{"formula": "Sb single atom + V_S(top) + V_S(bottom), same column, in free-standing 1H-MoS2 monolayer", "xc": "HSE06+rVV10 on r²SCAN+rVV10 geometries", "remark": "the same calculation in r2SCAN+rVV10 missed its lab check", "binding energy at the global-minimum site with respect to the free atom, positive if bound [eV]": 3.37, "transition-state energy relative to the isolated atom, for passage through the sheet [eV]": -0.44, "energy relative to an adatom on the pristine sheet at its deepest site [eV]": -3.07, "ΔETS for passing through the sheet (ref. adatom on pristine sheet) [eV]": -0.14}
{"formula": "one Fe atom on free-standing monolayer 1H-WS2 with a vacancy of one W and three of its S neighbours (cut from the upper face)", "xc": "RPBE on r²SCAN+rVV10 geometries", "remark": "the same calculation in r2SCAN+rVV10 missed its lab check", "binding energy at the global-minimum site with respect to the free atom, positive if bound [eV]": 5.00, "energy relative to an adatom on the pristine sheet at its deepest site [eV]": -3.79}
{"formula": "Cu", "sg": "Fm-3m, cubic", "case": "Si-F complex formed by replacing two Cu atoms with one Si and one F, 108-site supercell, 3.08 Å apart, on lattice sites 2.53 Å apart, sharing no host neighbours", "xc": "PBEsol on rescaled r²SCAN geometries", "remark": "the same calculation in r2SCAN missed its lab check on indium's pairs in Cu and Ag", "binding energy (positive for attraction) [eV]": 0.104}
{"formula": "single Na atom on unsupported pristine trigonal-prismatic (1H) monolayer MoS2 at 6% equibiaxial tensile strain", "xc": "rev-vdW-DF2 on r²SCAN+rVV10 geometries", "remark": "the same calculation in r2SCAN+rVV10 missed its lab check", "binding energy at the global-minimum site with respect to the free atom, positive if bound [eV]": 2.03, "transition-state energy relative to the isolated atom, for passage through the sheet [eV]": 2.35}